| compound | system | theory | remark | result |
|---|---|---|---|---|
| the reaction NHN* → NH* + N* on Ru(10-11) | - | harmonic transition-state theory on optB88-vdW//rev-vdW-DF2 | the same calculation in rev-vdW-DF2 missed its lab check on barriers | lg(k_fwd/s⁻¹) at 200 °C 8.7; lg(k_fwd/s⁻¹) at 300 °C 9.5; lg(k_fwd/s⁻¹) at 400 °C 10.1; log10 k_b (s⁻¹ per site, unit coverages) at 300 °C -5.8 |
| the reaction CFC(O)O* → CC(O)O* + F* on Ir(111) | - | harmonic transition-state theory on optB88-vdW//rev-vdW-DF2 | the same calculation in rev-vdW-DF2 missed its lab check on barriers | lg(k_fwd/s⁻¹) at 200 °C 7.5; lg(k_fwd/s⁻¹) at 300 °C 8.5; lg(k_fwd/s⁻¹) at 400 °C 9.2; log10 k_b (s⁻¹ per site, unit coverages) at 300 °C 7.5 |
| MoO2Cl2(a) → MoO2Cl(a) + Cl(a) on the Mo(321) surface with a preadsorbed hydrogen density of 10.8 atoms/nm² | in-plane cell area 1.11 nm² | harmonic transition-state theory on RPBE//rev-vdW-DF2 | a pose with a barely broken bond is lower; an adsorbed state may be short-lived; it may split as it lands; the layer rearranges into a higher form than its reference, and a lower one may exist; may be too fast, as any rise to the separated fragments isn't counted | lg(k_fwd/s⁻¹) at 200 °C 13.0; lg(k_fwd/s⁻¹) at 300 °C 13.1; lg(k_fwd/s⁻¹) at 400 °C 13.1 |
| reaction Rh(Me-amd)* → Rh* + Me-amd* on Rh(111) | Me-amd: N,N'-dimethylacetamidinate | harmonic transition-state theory on optB88-vdW//rev-vdW-DF2 | the same calculation in rev-vdW-DF2 missed its lab check on barriers; the saddle has no imaginary mode on a rigid slab | lg(k_fwd/s⁻¹) at 200 °C 11.9; lg(k_fwd/s⁻¹) at 300 °C 12.1; lg(k_fwd/s⁻¹) at 400 °C 12.2; log10 k_b (s⁻¹ per site, unit coverages) at 300 °C 11.7 |